Simulation summary

Formula	Case	Method	Remark	Dissociation energy at 0 K [eV]
CH<sub>2</sub>F⁻ + Br dissociation channel of gas-phase CH<sub>2</sub>FBr⁻ (a loose complex of fragments)	-	ωB97M-V//ωB97X-D3(BJ)	not checked against measurements	3.31
gas-phase dissociation BF3(thf)⁺ (in loosely held pieces) → BF2(thf) + F⁺	thf: tetrahydrofuran	ωB97M-V//ωB97X-D3(BJ)	not checked against measurements	15.17
B<sub>2</sub>Br<sub>4</sub>⁻(g) → BBr<sub>2</sub>BBr(g) + Br⁻(g)	parent molecule: diboron tetrabromide	ωB97M-V//ωB97X-D3(BJ)	not checked against measurements	2.69
gas-phase elimination of atomic fluorine from GeFI<sub>2</sub>⁺ yielding GeI<sub>2</sub>⁺	-	ωB97M-V//ωB97X-D3(BJ)	not checked against measurements	4.29
gas-phase dissociation InMe2(hfac)⁻ → InMe2⁻ + hfac	hfac: hexafluoroacetylacetonato	ωB97M-V//ωB97X-D3(BJ)	not checked against measurements	4.94
gas-phase dissociation MoCp2H⁻ → MoCpH + Cp⁻	-	ωB97M-V//ωB97X-D3(BJ)	not checked against measurements; a ground state's spin is unsure	3.73
gas-phase elimination of atomic fluorine from AsF<sub>2</sub>⁺ yielding AsF⁺	-	ωB97M-V//ωB97X-D3(BJ)	not checked against measurements	4.79
the gas-phase dissociation AuCl2⁻ → AuCl + Cl⁻	-	ωB97M-V//ωB97X-D3(BJ)	not checked against measurements	3.32